Computed values

KIrS2 (space group P-3m1) / LDA / lowest zone-centre optic mode frequency (negative when imaginary): 104.6 cm^-1 / average high-frequency dielectric constant: 9.053 / long-wavelength index of refraction (isotropic average): 3.009
Cu2ZnGeS4 (space group Ama2), on the lattice of Cu2ZnSnS4 / LDA / computed Eg: 0.0 eV; vs observed: unstrained Cu2ZnGeS4 (phase not stated): band gap 2.0 eV (direct)
Mn₃Pd₄ (space group C2/m, monoclinic) / PET-OMat-S (machine-learned potential) (remark: not the ground state) / bulk elastic modulus: 116 GPa
Kr (space group Fm-3m, cubic) / HSE06+BSE / binding energy of the first direct exciton: 2.019 eV / lowest bright exciton energy: 6.632 eV / refractive index at 589 nm including excitonic effects: 1.479; vs observed: Kr (solid, Fm-3m): exciton binding energy 1.5 eV (Frenkel exciton, gap minus lowest exciton energy), refractive index 1.346 (at 546.1 nm, solid at the triple point)
FeAu₂Ga (space group Fm-3m, cubic) / LDA (remark: not the ground state) / volume: 15 Å³ per atom
tetragonal WO₃ (space group P4/ncc, tetragonal), +0.75% uniaxial strain along [001] / GGA-PBEsol / computed Eg: 1.0 eV; vs observed: unstrained WO3 (phase not stated): band gap 2.8 eV (orthorhombic)
ScIr₂Co (space group P4/mmm, tetragonal) / HSE06 / electronic DOS in a window of about ±0.2 eV centered on the Fermi energy: 0.623 states/eV per atom / spin polarization near the Fermi level: -15.31 % / maximum site-projected spin moment: 2.299 μ_B
FeNi2Te4 (space group C2/m), -1% biaxial strain in the (100) plane / GGA-PBEsol / magnetic moment per atom: 0.0 μB/atom
Ca₃PClBr₂ (space group P4/mmm, tetragonal) / SevenNet-0+D3(BJ) (machine-learned potential) / single-crystal elastic constant C44: 13.95 GPa / Voigt-Reuss-Hill Poisson ratio ν_VRH: 0.294 / polycrystalline longitudinal sound velocity: 5.050 km s⁻¹ / isotropic aggregate VS: 2.727 km s⁻¹ / θD from the mean sound velocity: 299.8 K
WTi₂SiC₄ (space group P3m1, trigonal) / PET-OMat-S (machine-learned potential) / formation enthalpy: 0.0 eV atom⁻¹
AuPbSb (space group F-43m, cubic), on the lattice of AuSnSb / GGA-PBEsol / computed Eg: 0.0 eV
LaTaO4 (space group Pbca) / r2SCAN+SOC / me*: 0.59 mₑ
C4H5N3O2 (space group P1), at 6 GPa / HSE06+D3 / computed Eg: 2.8 eV
Mg₃CdO₄ (space group Cmmm, orthorhombic) / r²SCAN / volume: 10 Å³ per atom
Co2Pt6Ni (space group Fmmm) / EAM (force field) (remark: without LO-TO splitting) / top zone-centre optical mode: 236 cm^-1
MnRhCoGe (space group F-43m, cubic), +2% uniaxial strain along [111], other dimensions held / LDA / electronic DOS in a window of about ±0.2 eV centered on the Fermi energy: 0.364 states/eV per atom / average band velocity magnitude at EF: 4.763 10⁵ m/s / spin polarization near the Fermi level: 43.73 % / maximum site-projected spin moment: 3.286 μ_B / magnetocrystalline anisotropy K per atom (K > 0 for an easy axis): 0.016 meV/atom / magnetocrystalline anisotropy energy density (positive for an easy axis): 0.211 MJ/m³
CuPdAu7 (space group P-31c) / WC (remark: doubtful: it includes the strain energy of another functional's geometry) / ΔE relative to the P312 configuration: 2.459 meV/atom
Ni₂CuAl (space group P4/mmm, tetragonal) / PET-OMat-S (machine-learned potential) / bulk elastic modulus: 169 GPa
C₆H₁₀N₂O₄ (space group Ibam, orthorhombic), at 6 GPa / DD-r2SCANH / computed lowest direct bandgap: 3.326 eV
Na₂InAlTe₄ (space group I-4, tetragonal) / PET-OMat-S (machine-learned potential) (remark: doubtful: it relaxed to a cell whose proportions differ from the given one's by over 8%) / volume: 37 Å³ per atom
LuGaCl6 (space group C2) / PET-MAD-S 1.6+D3(BJ) (machine-learned potential) / lowest zone-centre optic mode frequency (negative when imaginary): 54.92 cm^-1
WCl₃ (space group Pm-3m, cubic) / r²SCAN (remark: doubtful: a missing or small moment may come from starting with too little spin, or none) / electronic DOS in a window of about ±0.2 eV centered on the Fermi energy: 0.941 states/eV per atom / average band velocity magnitude at EF: 4.404 10⁵ m/s
SbAsTe₃ (space group C2/m, monoclinic) / LDA (remark: doubtful: the gap is so narrow that the bands may be crossed or inverted) / computed Eg: 0.1 eV
Mn6GaGe (space group P4/mmm), +1% biaxial strain in the (100) plane / HSE06 / magnetic moment per atom: 1.0 μB/atom